First-principles data

Task: estimate the PBEsol result for hexagonal GaAs in P63/mmc (on the lattice of AlAs).
Answer: DOS within ~0.2 eV of E_F 0.377 states/eV per atom and Fermi-surface average of v_F 8.460 10⁵ m/s

Task: estimate the HSE03+SOC result for Cs2NaZnF6 in Fm-3m (+0.5% biaxial strain in the (111) plane) (remark: doubtful: the average over energy may be far from the value at the Fermi level itself, and can even change the other way).
Answer: DOS within ~0.2 eV of E_F 0.875 states/eV per atom

Q: What does LDA (VWN) give for tetragonal USiS in P4/nmm (+2.4% biaxial strain in the (001) plane, other dimensions held)?
A: The DOS within ~0.2 eV of E_F is 1.793 states/eV per atom, the spin polarization near the Fermi level is 69.04 % and the maximum local spin moment is 1.500 μB.

Q: What does r²SCAN give for Co3Ni2 in P4/mmm (+2.25% biaxial strain in the (110) plane)?
A: The DOS within ~0.2 eV of E_F is 0.792 states/eV per atom, the spin polarization near the Fermi level is -64.39 % and the maximum local spin moment is 1.941 μB.

Q: What does mTASK give for Cu3Fe2Co in Pm?
A: The DOS within ~0.2 eV of E_F is 0.520 states/eV per atom, the spin polarization near the Fermi level is -49.08 % and the maximum local spin moment is 2.925 μB.

Task: estimate the LDA result for monoclinic PtTe2 in P21/c.
Answer: DOS within ~0.2 eV of E_F 0.430 states/eV per atom

Task: estimate the PBEsol result for Ti4AlGeC2 in P-6m2.
Answer: DOS within ~0.2 eV of E_F 0.383 states/eV per atom

Q: What does BEEF-vdW give for cubic V6WSi in Pm-3?
A: The DOS within ~0.2 eV of E_F is 0.864 states/eV per atom.

Task: estimate the rSCAN result for Ti2AlN MAX phase (-0.8% uniaxial strain along [0001]).
Answer: DOS within ~0.2 eV of E_F 0.448 states/eV per atom

Task: estimate the PBEsol result for anti-rutile Ti2N (+2.4% biaxial strain in the (100) plane, other dimensions held).
Answer: DOS within ~0.2 eV of E_F 0.509 states/eV per atom, E_strain 20.86 meV atom⁻¹ and average of the two in-plane principal stresses (tension taken as positive) 11.09 GPa

Q: What does r²SCAN give for hexagonal HfNi7 in P-6m2 (+2.4% shear strain between [1-100] and [0001])?
A: The DOS within ~0.2 eV of E_F is 1.316 states/eV per atom, the spin polarization near the Fermi level is -71.92 % and the maximum local spin moment is 0.661 μB.

Q: What does WC give for hexagonal PtCu6Tl in P-6m2 (remark: doubtful)?
A: The DOS within ~0.2 eV of E_F is 0.317 states/eV per atom.

Q: What does LDA give for TaNi3 in Pm-3m (on the lattice of TaRh3)?
A: The DOS within ~0.2 eV of E_F is 2.309 states/eV per atom, the Fermi-surface average of v_F is 1.065 10⁵ m/s and the maximum local spin moment is 0.000 μB.

Q: What does rev-vdW-DF2 give for HfSeTe in C2 (remark: doubtful: it relaxed to a cell whose proportions differ from the given one's by over 8%)?
A: The DOS within ~0.2 eV of E_F is 0.187 states/eV per atom.

Task: estimate the r²SCAN result for tetragonal SrPt3B in P4mm.
Answer: DOS within ~0.2 eV of E_F 0.340 states/eV per atom, Voigt–Reuss–Hill shear modulus 50.55 GPa, aggregate Young's modulus Y (VRH) 137.0 GPa, elastic constant C11 213.6 GPa, elastic constant C12 139.2 GPa and elastic constant C13 123.3 GPa

Q: What does GFN1-xTB (tight binding) give for rhombohedral GaB4As3P2 in R3m?
A: The DOS within ~0.2 eV of E_F is 0.094 states/eV per atom.

Q: What does HSE06 give for tetragonal CoPd4Ni2Cu in P4mm (+2% biaxial strain in the (001) plane, other dimensions held) (remark: doubtful: it relaxed to a cell whose proportions differ from the given one's by over 8%)?
A: The DOS within ~0.2 eV of E_F is 0.442 states/eV per atom, the spin polarization near the Fermi level is -56.78 %, the maximum local spin moment is 2.316 μB, the E_strain is 14.21 meV atom⁻¹ and the average of the two in-plane principal stresses (tension taken as positive) is 6.280 GPa.

Q: What does optB86b-vdW give for monoclinic SiMnSe4 in C2/m (-0.5% biaxial strain in the (100) plane)?
A: The DOS within ~0.2 eV of E_F is 0.255 states/eV per atom, the spin polarization near the Fermi level is -8.63 % and the maximum local spin moment is 2.864 μB.

Task: estimate the r2SCAN+SOC result for ZrPd5Ga in P4/mmm (+2% uniaxial strain along [001], other dimensions held).
Answer: DOS within ~0.2 eV of E_F 0.169 states/eV per atom, E_strain 4.182 meV atom⁻¹ and σ_uniaxial (tensile > 0) 4.031 GPa

Q: What does SG4 give for rhombohedral Sc4AuAg2Cd in R-3m (+3% uniaxial strain along [0001], other dimensions held)?
A: The DOS within ~0.2 eV of E_F is 0.898 states/eV per atom.

Task: estimate the WC result for NpOs2Si2 in I4/mmm.
Answer: DOS within ~0.2 eV of E_F 2.047 states/eV per atom, spin polarization near the Fermi level 71.97 % and maximum local spin moment 3.214 μB

Q: What does r²SCAN give for hexagonal Pd2Ge in P63/mmc?
A: The DOS within ~0.2 eV of E_F is 0.486 states/eV per atom.

Task: estimate the LDA result for tetragonal Sc2IrCo in P4/mmm (remark: doubtful: the smearing may have much effect on the result).
Answer: DOS within ~0.2 eV of E_F 0.434 states/eV per atom, Fermi-surface average of v_F 4.149 10⁵ m/s and maximum local spin moment 0.000 μB

Q: What does PBEsol give for tetragonal SrHg4Ge3 in P4/mmm?
A: The DOS within ~0.2 eV of E_F is 0.283 states/eV per atom, the Voigt–Reuss–Hill shear modulus is 9.25 GPa, the aggregate Young's modulus Y (VRH) is 26.30 GPa, the elastic constant C11 is 62.18 GPa, the elastic constant C12 is 57.42 GPa and the elastic constant C13 is 45.94 GPa.

Q: What does r2SCAN-L give for trigonal Nb3S4Se2 in P3m1?
A: The DOS within ~0.2 eV of E_F is 0.947 states/eV per atom.

Task: estimate the N12 result for Y3Te2S2 in C2/m.
Answer: DOS within ~0.2 eV of E_F 0.371 states/eV per atom

Task: estimate the PBEsol result for Cu2GeTe3 in Imm2 (+1% uniaxial strain along [001], other dimensions held).
Answer: DOS within ~0.2 eV of E_F 0.180 states/eV per atom, E_strain 0.545 meV atom⁻¹ and σ_uniaxial (tensile > 0) 0.740 GPa

Q: What does sX-LDA give for SnSi5C2 in Pmm2?
A: The DOS within ~0.2 eV of E_F is 0.235 states/eV per atom.

Q: What does optPBE-vdW give for Mo2Ga2C in P63/mmc (+1.6% uniaxial strain along [0001], other dimensions held)?
A: The DOS within ~0.2 eV of E_F is 0.439 states/eV per atom, the E_strain is 3.713 meV atom⁻¹ and the σ_uniaxial (tensile > 0) is 4.891 GPa.

Q: What does HSE06 give for trigonal NbV5 in P-3m1?
A: The DOS within ~0.2 eV of E_F is 1.063 states/eV per atom.

Q: What does PBEsol give for rhombohedral SnZn4Se2Te3 in R3m (remark: doubtful)?
A: The DOS within ~0.2 eV of E_F is 0.157 states/eV per atom.

Q: What does HSE12s give for Mo8Cr in I4/mmm (-2% biaxial strain in the (001) plane)?
A: The DOS within ~0.2 eV of E_F is 0.439 states/eV per atom.